Formula, Space group, System, Theory, Remark, Result, observed
Cu2In4SbAsTe4, "C222, no. 21", -, r2SCAN meta-GGA, doubtful: the gap is so narrow that the bands may be crossed or inverted, calculated smallest direct gap 0.115 eV, -
CaZn3Te4, "Pm, no. 6", -, r2SCAN+D3(BJ)-ATM, -, electron effective mass 0.13 m_0, -
SrCa2Te3, "P-3m1, no. 164", -, GLLB-SC, -, calculated smallest direct gap 4.109 eV, -
MnV2S4, P-1, on the lattice of MnCr2S4, DFT (PBEsol), -, average distance from each atom to its closest neighbor 2.360 Å; mean bond length between the V site and its 6 nearest neighbours 2.408 Å, -
GeSn3O4, Amm2, -, rVV10, -, wavenumber of the lowest-lying optical phonon at the Brillouin zone centre (negative if imaginary) -76.34 cm⁻¹, -
Zr3Te4Se2, Cm, -, r2SCAN+rVV10, -, E_f -1.23 eV atom⁻¹, -
Nb2N, "Pnnm, no. 58", -, r2SCAN meta-GGA, -, lattice parameter a 4.915 Å; b-axis lattice constant 5.424 Å; c 3.030 Å; D_calc 8.216 g/cm^3; average distance from each atom to its closest neighbor 2.162 Å, "Nb2N (hexagonal close-packed, P63/mmc): density 8.31 g/cm³"
CaMnF6, "R-3m, no. 166", -, DFT (PBEsol), -, net magnetization 0.38 Bohr magnetons per atom, -
Ba2FeSbO6, Fm-3m, -, SCAN, not the ground state; doubtful, directionally averaged hole effective mass (harmonic mean) 0.664 m_0, -
Sc3Te2Se, "P-3m1, no. 164", -, DFT-LDA, -, C33 112.4 GPa; C44 64.80 GPa; isotropic Poisson ratio (VRH) 0.287; polycrystalline longitudinal sound velocity 4.811 km/s; polycrystalline transverse sound velocity 2.631 km/s; ΘD (elastic) 310.8 K, -
Ru3Si2, "P-3m1, no. 164", -, SCAN, -, electronic DOS in a window of about ±0.2 eV centered on the Fermi energy 0.971 states/eV per atom, -
SrZnCl4, "I4_1/a, no. 88", -, DFT-LDA, doubtful: it includes the strain energy of another functional's geometry, E_f -2.01 eV atom⁻¹, -
ZrPdNiSi2, "I-4m2, no. 119", -, DFT (PBEsol), -, cell volume per atom 14.5 Å³/atom, -
CuBiOTe, "P4/nmm, no. 129", +1.5% uniaxial strain parallel to [100], rev-vdW-DF2, -, electronic DOS in a window of about ±0.2 eV centered on the Fermi energy 0.110 states/eV per atom, -
Cs2GeCl5Br, "I4mm, no. 107", +1.6% uniaxial strain parallel to [110], r2SCAN meta-GGA, without LO-TO splitting, highest Γ-point phonon frequency 298 cm⁻¹, -
ZnSe, -, ε_biax = +1% in the (110) plane, DFT (PBEsol), -, calculated band gap 1.12 eV, unstrained ZnSe (F-43m): band gap 2.6 eV (0 K)
Sc2PdCu2, I4/mmm, -, HSE03, -, cell volume per atom 16.4 Å³/atom, -
Na2Li2CaP2, R-3m, on the lattice of Na2Li2SrP2, r2SCAN meta-GGA, without LO-TO splitting, highest Γ-point phonon frequency 384 cm⁻¹, -
LaCu4, "I4/mmm, no. 139", -, r2SCAN+D4+SOC, -, calculated band gap 0.00 eV, -
Cu2ZnGeSeS3, Cm, -, r2SCAN+rVV10, -, cell volume per atom 19.0 Å³/atom, -
K2MgSiS4, "I-42m, no. 121", -, r2SCAN+D3(BJ)-ATM, -, directionally averaged hole effective mass (harmonic mean) 1.379 m_0, -
Zr2N2Se, "P6_3/mmc, no. 194", under 12 GPa pressure, HSE06 hybrid DFT, -, cell volume per atom 14.2 Å³/atom, -
Sc3Cu2Zn, "P4/mmm, no. 123", +1% uniaxial strain parallel to [110], MACE-MPA-0 (machine-learned potential), -, cell volume per atom 17.8 Å³/atom, -
Fr3LaF6, "I4/m, no. 87", -, BEEF-vdW, -, calculated band gap 5.26 eV, -
Sc2InAl3N6, Pm, -, r2SCAN+D3(BJ)-ATM, -, E_f -1.37 eV atom⁻¹, -
Ag2CdGeSe2Te2, "Fmm2, no. 42", -, PET-MAD-S 1.6 (machine-learned potential), without LO-TO splitting, highest Γ-point phonon frequency 234 cm⁻¹, -
Zn2SnTe2Se2, "P2, no. 3", -, r2SCAN+D3(BJ)-ATM, -, cell volume per atom 28.4 Å³/atom, -
In3BN2P2, "Pm, no. 6", fixed Ga3BN2P2 cell, r2SCAN meta-GGA, -, calculated band gap 0.00 eV, -
Li2InAsS4, "I-42m, no. 121", -, DFT-LDA, -, cell volume per atom 19.7 Å³/atom, -
SnGe4Si, "Imm2, no. 44", under 1.5 GPa pressure, r2SCAN meta-GGA, without LO-TO splitting, highest Γ-point phonon frequency 385 cm⁻¹, -
Ba3GeS4O, R3m, -, DFT (PBEsol), -, total (electronic + ionic) dielectric constant 12.0, -
BaMgAg2, "R-3m, no. 166", -, MACE-MPA-0 (machine-learned potential), -, K0 25 GPa, -